Simulation summary

- tetragonal zinc silicate [No. 122], neutral interstitial Li atom (Li_i), 28-atom supercell: HSEsol (remark: doubtful) net magnetic moment of the simulation cell (spin only) 0.484 μB, largest atomic spin magnetic moment 0.016 μB
- Na3VO4 [I-42m], Zr substituting for V, 1 in 4: DFT-PBE net magnetic moment of the simulation cell (spin only) 1 μB, largest atomic spin magnetic moment 0.170 μB
- orthorhombic strontium hafnate [No. 62], neutral Sr vacancy (V_Sr), 40-atom supercell: r2SCAN+D3(BJ)-ATM net magnetic moment of the simulation cell (spin only) 2 μB, largest atomic spin magnetic moment 0.186 μB
- cubic Cd4S3Se [No. 215], Sb dopant on a S site (Sb_S), 1/12 substitution: DFT-r2SCAN net magnetic moment of the simulation cell (spin only) 1 μB, largest atomic spin magnetic moment 0.232 μB
- 3R-tungsten disulfide [No. 160], In dopant on a W site (In_W), 1/16 substitution: DFT-HSE06 (remark: doubtful) net magnetic moment of the simulation cell (spin only) 1 μB
- Li2NbBiO6 [R-3], neutral Li vacancy, 40-atom cell: DFT-PBEsol net magnetic moment of the simulation cell (spin only) 1 μB, largest atomic spin magnetic moment 0.123 μB
- rhombohedral Al2GaScO6 [No. 146], neutral interstitial Al (Al_i), 40-atom supercell: RPBE (remark: doubtful) net magnetic moment of the simulation cell (spin only) 0.111 μB, largest atomic spin magnetic moment 0.017 μB
- fluorite-type strontium chloride, Se dopant on a Cl site (Se_Cl), 25% Se substitution: DFT-r2SCAN net magnetic moment of the simulation cell (spin only) 1 μB, largest atomic spin magnetic moment 0.474 μB